Computed values

Compound	Symmetry	Case	Method	Remark	ΔE$_{f}$ [eV]
cubic TiAuZn$_{2}$	Fm$\bar{3}$m	neutral V$_{\mathrm{Zn}}$, 32-atom supercell, referenced to the pure elements	BLYP	doubtful: it includes the strain energy of another functional's geometry	0.10